[DFT-r2SCAN] Sr2HfRuO6 (space group C2/m), +1.5% biaxial strain in the (001) plane: longest Sr–X distance (X = first-shell neighbor) = 3.091 Å, strain component in the direction normal to (001) = -1.530 %
[DFT-PBE] strontium magnesium fluoride (space group Cmc2_1), under biaxial strain of -1% in the (001) plane: longest Sr–X distance (X = first-shell neighbor) = 2.984 Å, strain component in the direction normal to (001) = 0.995 %
[DFT-PBE] SrAl2HfO6 (space group Imm2), under biaxial strain of +1.6% in the (001) plane: longest Sr–X distance (X = first-shell neighbor) = 2.528 Å, strain component in the direction normal to (001) = -0.856 %
[DFT-PBEsol] Sr2RuNbO6 (space group C2/m), -1.6% biaxial strain in the (001) plane: longest Sr–X distance (X = first-shell neighbor) = 3.089 Å, strain component in the direction normal to (001) = 1.699 %
[DFT-PBEsol] SrBiO2I (space group Cmcm), -1.5% strain applied along the [100] axis: longest Sr–X distance (X = first-shell neighbor) = 2.457 Å, mean ε_trans = 0.428 %
[DFT-r2SCAN] SrHf5 (space group P2/m), +2.25% strain applied along the [010] axis: longest Sr–X distance (X = first-shell neighbor) = 3.623 Å, mean ε_trans = -0.533 %
[DFT-r2SCAN] ordered Sr0.25Ca0.75Si2 (space group C222), -2.4% strain applied along the [010] axis: longest Sr–X distance (X = first-shell neighbor) = 3.294 Å, mean ε_trans = 0.826 %
[DFT-r2SCAN] Ba2SrTi3O9 (space group Amm2): longest Sr–X distance (X = first-shell neighbor) = 2.957 Å
[DFT-PBE] Sr2SbVO6 (space group Pm), +2% strain applied along the [100] axis: longest Sr–X distance (X = first-shell neighbor) = 2.790 Å, mean ε_trans = -0.711 %
[DFT-r2SCAN] SrLuCuS3 (space group Cmcm), under biaxial strain of +1.5% in the (001) plane: longest Sr–X distance (X = first-shell neighbor) = 3.124 Å, strain component in the direction normal to (001) = -0.693 %
[DFT-r2SCAN] Sr2Ca2As2O (space group Cmm2), under biaxial strain of -1% in the (100) plane: longest Sr–X distance (X = first-shell neighbor) = 2.725 Å, strain component in the direction normal to (100) = 0.585 %
[DFT-r2SCAN] Ba3SrMo4O16 (space group P1): longest Sr–X distance (X = first-shell neighbor) = 2.689 Å
[DFT-PBE] ordered Ba0.5Sr0.5Al4 (space group Cmmm), +1.6% strain applied along the [100] axis: longest Sr–X distance (X = first-shell neighbor) = 3.614 Å, mean ε_trans = -0.285 %
[DFT-PBEsol] strontium hafnate (space group Imma): longest Sr–X distance (X = first-shell neighbor) = 2.615 Å
[DFT-PBEsol] SrPb (space group Cmcm), -1% strain applied along the [100] axis: longest Sr–X distance (X = first-shell neighbor) = 4.013 Å, mean ε_trans = 0.253 %
[DFT-PBEsol] Sr3Ca3Au2Hg2 (space group Amm2), under biaxial strain of -1% in the (001) plane: longest Sr–X distance (X = first-shell neighbor) = 3.854 Å, strain component in the direction normal to (001) = 1.024 %